DFT results

Task: estimate the r2SCAN+D3(BJ) result for LaLiOSe [P4/nmm].
Answer: mean electron mass 0.52 electron masses

Task: estimate the r²SCAN result for Ba₂CaSe₃ [P3̄m1, trigonal].
Answer: mean electron mass 0.42 electron masses

Q: What does MVS give for Li2InAlS2Se2 [C2]?
A: The mean electron mass is 0.40 electron masses.

Task: estimate the r²SCAN result for Br₃Fr₂I₂K₃ [C2/m, monoclinic].
Answer: mean electron mass 0.37 electron masses

Task: estimate the v2-sregTM result for BeGeHgTe₄ [I4̄, tetragonal].
Answer: mean electron mass 0.26 electron masses

Q: What does r²SCAN give for Cs₃HO₄Te [P4̄3m, cubic]?
A: The mean electron mass is 0.97 electron masses.

Task: estimate the LDA result for gallium orthotantalate [Cmmm, orthorhombic].
Answer: mean electron mass 0.62 electron masses

Task: estimate the GGA-PBEsol result for ordered Hg₀.₂₅Mg₀.₇₅S [P4̄m2, tetragonal].
Answer: mean electron mass 0.23 electron masses

Q: What does BEEF-vdW give for CdAl4P4Se [R3m]?
A: The mean electron mass is 0.37 electron masses.

Task: estimate the r²SCAN result for ordered Cs₀.₂₅K₀.₇₅HO [P1, triclinic].
Answer: mean electron mass 0.44 electron masses

Task: estimate the MVS result for lutetium orthoniobate [Pban, orthorhombic].
Answer: mean electron mass 3.79 electron masses

Task: estimate the r²SCAN result for AlC₂LiO₆ [R3̄, rhombohedral].
Answer: mean electron mass 1.13 electron masses

Q: What does LDA give for HgZn2Se3 [Cc]?
A: The mean electron mass is 0.04 electron masses.

Q: What does GGA-PBEsol give for Cs₂IKO [P4/mmm, tetragonal]?
A: The mean electron mass is 0.33 electron masses.

Q: What does GGA-PBEsol give for Al₂As₄BGa [R3m, rhombohedral] (remark: doubtful: the gap is so narrow that the bands may be inverted)?
A: The mean electron mass is 0.10 electron masses.

Task: estimate the BEEF-vdW result for barium molybdate(VI) [Cmcm, orthorhombic].
Answer: mean electron mass 1.49 electron masses

Q: What does LDA (VWN) give for ordered LuAl₀.₅Ga₀.₅N₂ [C2/m, monoclinic] (remark: doubtful)?
A: The mean electron mass is 0.34 electron masses.

Q: What does TASK give for SrBaSi [P42/mmc] (remark: doubtful)?
A: The mean electron mass is 0.71 electron masses.

Q: What does r²SCAN give for Al₂GeS [I4̄2d, tetragonal]?
A: The mean electron mass is 0.32 electron masses.

Q: What does r²SCAN give for MoS₄Sr [I4₁/a, tetragonal]?
A: The mean electron mass is 0.91 electron masses.

Task: estimate the HSE result for In5GaAs3PSb2 [P1].
Answer: mean electron mass 0.03 electron masses

Task: estimate the HSE result for La6CoO12 [R-3] (remark: doubtful).
Answer: mean electron mass 4.32 electron masses

Task: estimate the LDA result for Br₃Ca₃P [Pm3̄m, cubic].
Answer: mean electron mass 0.34 electron masses

Task: estimate the vdW-DF2 result for ordered Sc₀.₂₅Ga₀.₂₅Al₀.₅N [Pmm2, orthorhombic].
Answer: mean electron mass 0.71 electron masses

Q: What does r²SCAN give for Na₂Rb₂Te₄Ti [C222, orthorhombic] (remark: doubtful)?
A: The mean electron mass is 3.93 electron masses.

Task: estimate the GGA-PBEsol result for Na3Hg2In3Te8 [P-4].
Answer: mean electron mass 0.10 electron masses

Q: What does LDA give for Cu₂S₂Se₂SiZn [Fmm2, orthorhombic]?
A: The mean electron mass is 0.14 electron masses.

Task: estimate the r2SCAN+D3(BJ) result for Al₂InS₂Se [C2/m, monoclinic].
Answer: mean electron mass 0.56 electron masses

Task: estimate the r²SCAN result for AuI₂Rb₃ [Immm, orthorhombic] (remark: doubtful).
Answer: mean electron mass 1.13 electron masses

Task: estimate the mTASK result for Rb2LiAlCl6 [Fm-3m].
Answer: mean electron mass 0.78 electron masses

Task: estimate the LDA result for ordered RbMg₀.₅Zn₀.₅F₃ [Fm3̄m, cubic].
Answer: mean electron mass 0.47 electron masses

Task: estimate the vdW-DF3-opt2 result for Li₂S₂Sr [P3̄m1, trigonal].
Answer: mean electron mass 0.66 electron masses